Q: What does BEEF-vdW give for Ti5Co [P6_3/mmc]?
A: The density of states within about 0.4 eV of the Fermi level is 1.239 states/eV per atom.

Task: estimate the DFT-PBEsol result for LiSbS [P2_1/m].
Answer: volume 22.6 Å³ per atom